Simulation summary

- θ-manganese mononitride [I4/mmm, No. 139], +0.8% biaxial strain in the (001) plane: optPBE-vdW theoretical band gap 0.0 eV
- SrMg3SnN4 (strontium magnesium tin nitride) [Cm, No. 8], +2.25% biaxial strain in the (001) plane, other dimensions held: GW (G₀W₀@HSE06) theoretical band gap 2.3 eV